* GaF3(01-12) at its fivefold site, reaction Ga* + 3 F* + 3 Al(CH3)3(g) → Ga vacancy + Ga(CH3)3(g) + 3 AlF(CH3)2(g) at a top Ga atom (originally bonded to 5 F), A = 2.01 nm² per surface cell: rev-vdW-DF2//r²SCAN+rVV10 (remark: r2SCAN+rVV10 missed its lab check on which materials etch) overall reaction energy per atom removed 0.27 eV
* amorphous HfO2 on an amorphous In3GaZn2O8 substrate, Zn atom (bonded to 3 O at 1.98 to 2.13 Å and 1 Ga at 2.48 Å; 3.0 Å from the defect's centre; 1.3 Å into the amorphous In3GaZn2O8 from the interface) at an O vacancy with added H (charge +1; 0.4 Å into the amorphous HfO2 from the interface) in a stack: hybrid DFT (HSE06) (remark: one small model of the interface; atoms move off their sites; the passivant doesn't stay bonded at the defect) q_IAO(Zn) in the ground state 1.36 e
* CoSi (space group P213), Sn on Co's site: PBEsol + defect scattering theory (remark: not checked against measurements; only the initial slope, as a whole at.% may add far less; may not be converged with the cell's size) specific residual resistivity (dilute limit) 2220 μΩ cm per at.%
* adsorbed-state dissociation Hf(N(CH3)2)(NH3)* → Hf(NH3)* + N(CH3)2* on HfN(100) terminated by both Hf and N: rev-vdW-DF2 (remark: this method missed its lab check; the program warned about an electronic state) activation energy from the adsorbed reactant 1.34 eV
* diamond cubic Si, point defect Ni_Si, net magnetization 0 μB (q = 0), 1 μB (q = -1): DFT (r2SCAN) (remark: the spin is unsure; this method missed its lab check) (0/-) charge transition level above the VBM 0.48 eV, (0/-) charge transition level below the CBM 0.30 eV [measured: Si (Fd-3m): defect level above the valence band = 0.18 eV (single crystal, for Ni, acceptor), defect level below the conduction band = 0.43 eV (for Ni, acceptor)]
* a-InGaZnO (In:Ga:Zn = 3:1:2), O atom (bonded to 3 In and 1 Zn; 3.61 Å from the defect) at an O vacancy (charge 0; the missing O was bonded to 1 In and 3 Zn; nearest metals In at 1.7 Å, Zn at 2.0 Å, Zn at 2.3 Å, Zn at 2.5 Å and Zn at 3.4 Å): DFT (r2SCAN) (remark: not checked against measurements; a learned potential made the glass; it may ionize in a larger cell; with the core hole its sign may differ) initial-state O 1s core-level binding energy shift relative to the O average in the defect-free film 0.24 eV, initial-state O 1s core-level binding energy shift relative to the same atom in the defect-free structure 0.12 eV
* perovskite SrSnO3, (110) film at +2% biaxial strain, space group Pnma: DFT-PBEsol (remark: not checked against measurements) E(strained) − E(stress-free) 35.8 meV per formula unit, average in-plane stress (tensile positive) 4.4 GPa
* famatinite-type Cu3AsSe4, crystal structure from r2SCAN: PBEsol + Boltzmann transport with a constant mean free path (remark: the same calculation in r2SCAN missed its lab check) effective carrier density derived from the magnitude of the averaged Hall coefficient at 295 K 1.10 ×10²² cm⁻³, Hall mobility μH at 295 K per nanometer of mean free path 1.47 cm² V⁻¹ s⁻¹